DFT results

trigonal tantalum silicide TaSi$_{2}$ (P3$_{1}$12, trigonal), sodium incorporated on the silicon sublattice, on 1 of 18 sublattice sites by r2SCAN -> density of states within about 0.4 eV of the Fermi level 0.278 states/eV per atom
trigonal niobium tungsten molybdenum carbide NbW$_{3}$Mo$_{2}$C$_{3}$ (P3m1, trigonal), neutral tungsten-site vacancy (site 3 of 3), cell size N$_{atoms}$ = 36 by r2SCAN+SOC -> density of states within about 0.4 eV of the Fermi level 0.420 states/eV per atom
orthorhombic hafnium aluminum nitride Hf$_{3}$AlN (Cmcm, orthorhombic), cadmium incorporated on the aluminum sublattice, on 1 of 6 sublattice sites by PBEsol -> density of states within about 0.4 eV of the Fermi level 0.525 states/eV per atom
Ba2In7Al (P-4m2), neutral In-on-Al antisite, 40-atom cell by PBEsol -> density of states within about 0.4 eV of the Fermi level 0.306 states/eV per atom
hexagonal niobium tungsten carbide NbW$_{2}$C$_{3}$ (P$\bar{6}$m2, hexagonal), boron incorporated on the carbon sublattice (next to 6 W), on 1 of 12 sublattice sites by r2SCAN+D3(BJ) -> density of states within about 0.4 eV of the Fermi level 0.431 states/eV per atom
orthorhombic titanium tantalum silicide Ti$_{2}$TaSi$_{6}$ (C222, orthorhombic), neutral silicon-site vacancy (10-fold site), cell size N$_{atoms}$ = 36 by r2SCAN -> density of states within about 0.4 eV of the Fermi level 0.369 states/eV per atom
tetragonal scandium zirconium aluminum carbide Sc$_{2}$ZrAlC (P4/mmm, tetragonal), boron incorporated on the carbon sublattice, on 1 of 6 sublattice sites by LDA -> density of states within about 0.4 eV of the Fermi level 0.405 states/eV per atom
tetragonal zirconium tantalum carbide ZrTa$_{3}$C$_{4}$ (I4/mmm, tetragonal), neutral antisite zirconium on the tantalum sublattice (site 2 of 2), cell size N$_{atoms}$ = 40 by HISS -> density of states within about 0.4 eV of the Fermi level 0.226 states/eV per atom
tetragonal intermetallic Au$_{6}$In (P4/mmm, tetragonal) by WC -> density of states within about 0.4 eV of the Fermi level 0.319 states/eV per atom
monoclinic intermetallic CuPdAu$_{10}$ (C2/m, monoclinic) by mBEEF -> density of states within about 0.4 eV of the Fermi level 0.313 states/eV per atom
Nb2C (Pnma), Si substituting for C, 1 in 8 by HSE06 -> density of states within about 0.4 eV of the Fermi level 0.281 states/eV per atom
tetragonal intermetallic HfPt$_{6}$Ag (P4/mmm, tetragonal), neutral antisite platinum on the silver sublattice, cell size N$_{atoms}$ = 32 by PBEsol -> density of states within about 0.4 eV of the Fermi level 0.810 states/eV per atom
monoclinic AuCu$_{3}$In$_{2}$Ir$_{2}$Sc$_{8}$ (Pm, monoclinic) by vdW-DF2 -> density of states within about 0.4 eV of the Fermi level 0.698 states/eV per atom
BaMoO3 (R-3m) by PBEsol -> density of states within about 0.4 eV of the Fermi level 0.390 states/eV per atom
Sc2Co4MgZn (Amm2) by BEEF-vdW -> density of states within about 0.4 eV of the Fermi level 1.001 states/eV per atom
orthorhombic CHf$_{3}$N$_{2}$Nb (Imm2, orthorhombic) by r2SCAN+SOC -> density of states within about 0.4 eV of the Fermi level 0.424 states/eV per atom
Co3Pt2NiSi3 (P3m1), Bi substituting for Si (next to 7 Co and 1 Pt), 1 in 12 by HSEsol -> density of states within about 0.4 eV of the Fermi level 0.275 states/eV per atom
Co3NiPt4Se16 (P1) by HSE06 -> density of states within about 0.4 eV of the Fermi level 0.207 states/eV per atom
tetragonal barium palladium silver antimonide Ba$_{2}$PdAg$_{3}$Sb$_{4}$ (P$\bar{4}$m2, tetragonal), neutral barium-site vacancy, cell size N$_{atoms}$ = 30 by HSE06 -> density of states within about 0.4 eV of the Fermi level 0.386 states/eV per atom
monoclinic intermetallic MgCoZn$_{12}$ (C2/m, monoclinic), neutral antisite cobalt on the zinc sublattice (site 2 of 4), cell size N$_{atoms}$ = 28 by OFR2 -> density of states within about 0.4 eV of the Fermi level 0.341 states/eV per atom
Pt2Bi3Te (P-3), P substituting for Te, 1 in 6 by BEEF-vdW (remark: doubtful) -> density of states within about 0.4 eV of the Fermi level 0.522 states/eV per atom
monoclinic zirconium zinc silicide Zr$_{2}$ZnSi (C2, monoclinic), hafnium incorporated on the zirconium sublattice (next to 3 Si and 4 Zn), on 1 of 14 sublattice sites by r2SCAN -> density of states within about 0.4 eV of the Fermi level 0.586 states/eV per atom
orthorhombic intermetallic Pd$_{2}$Al (Pnma, orthorhombic), gallium incorporated on the palladium sublattice (site 2 of 2), on 1 of 16 sublattice sites by r2SCAN-L -> density of states within about 0.4 eV of the Fermi level 0.281 states/eV per atom
orthorhombic vanadium tin sulfide VSnS$_{4}$ (Pmn2$_{1}$, orthorhombic) by BEEF-vdW -> density of states within about 0.4 eV of the Fermi level 0.463 states/eV per atom, spin polarisation near the Fermi level 72.03 %, largest spin moment on one atom 1.046 μB
V3Te (Pm-3n), I substituting for Te, 1 in 8 by PBEsol -> density of states within about 0.4 eV of the Fermi level 0.660 states/eV per atom
tetragonal intermetallic TiPd$_{2}$ (I4/mmm, tetragonal) by PBEsol -> density of states within about 0.4 eV of the Fermi level 0.648 states/eV per atom
Cu9Sn2Sb (C2/m), Ag substituting for Cu (site 1 of 4), 1 in 36 by PBEsol -> density of states within about 0.4 eV of the Fermi level 0.293 states/eV per atom
trigonal zirconium molybdenum sulfide ZrMoS$_{4}$ (P$\bar{3}$m1, trigonal), neutral sulfur-site vacancy (site 3 of 4), cell size N$_{atoms}$ = 48 by HSEsol -> density of states within about 0.4 eV of the Fermi level 0.207 states/eV per atom
PdIn (P6/mmm), neutral He interstitial, 36-atom cell by r2SCAN -> density of states within about 0.4 eV of the Fermi level 0.379 states/eV per atom
tetragonal uranium iridium silicide UIrSi$_{3}$ (I4mm, tetragonal) by r2SCAN -> density of states within about 0.4 eV of the Fermi level 0.612 states/eV per atom, spin polarisation near the Fermi level 53.52 %, largest spin moment on one atom 2.382 μB
TiSi2 (P3212), Re substituting for Ti, 1 in 9 by r2SCAN -> density of states within about 0.4 eV of the Fermi level 0.321 states/eV per atom
monoclinic intermetallic Au$_{8}$CuSn$_{2}$ (C2/m, monoclinic) by r2SCAN+SOC -> density of states within about 0.4 eV of the Fermi level 0.316 states/eV per atom